Calculated properties

According to r2SCAN meta-GGA, the (110) surface of VAsO$_4$ [Cmcm, No. 63] has a specific surface energy of 0.25 J m-2.

According to r2SCAN+rVV10, LaGe$_{30}$MoTe$_{32}$ [R3m, No. 160] has a net spin moment of 0.07 μB/atom.

At the r2SCAN meta-GGA level, KNb$_{12}$C$_8$Se$_8$ [P6$_3$/mmc, No. 194] shows a heat of formation of -0.83 eV/atom.

At the r2SCAN+rVV10 (on a learned potential's structures, which DFT didn't relax again where its forces were small, with any size correction from that potential's own relaxations) level, SnV$_2$I$_6$ [P$\bar{3}$1m, No. 162] (ion: I, by: vacancy, directions: 1) shows a diffusion barrier of iodine vacancies along the easiest route of 0.77 eV.

According to r2SCAN meta-GGA, the (100) surface of Li$_8$TaO$_6$ [P$\bar{1}$, No. 2] has an ionization potential (IP) of 3.20 eV.

At the r2SCAN meta-GGA level, Pr2NiO4 [I4/mmm] shows a weighted surface energy of the Wulff shape of 1.13 J m-2, a surface area fraction of the dominant form on the equilibrium crystal shape of 45 %, a degree of flatness of the equilibrium particle shape of 1, an elongation of the equilibrium morphology of 1.45 and a ΔE$_f$ (5 nm particle) of -2.744 eV/atom.

At the r2SCAN meta-GGA level, a PrWN3(11-20) slab [No. 161] shows a specific surface energy of 1.47 J m-2.

According to r2SCAN meta-GGA, the (100) surface of ScFe2Sn [I4/mmm] (remark: perhaps lowered by a distortion) has a specific surface energy of 1.10 J m-2.